DFT results

Task: estimate the SevenNet-l3i5+D3(BJ) (machine-learned potential) result for CaBiO3 (space group R3, No. 146).
Answer: volume 15 Å^3/atom

Task: estimate the HSE06 hybrid DFT result for K2NaInF6 (space group Fm-3m, No. 225).
Answer: maximum zone-centre vibrational frequency of the computational cell 527.8 cm^-1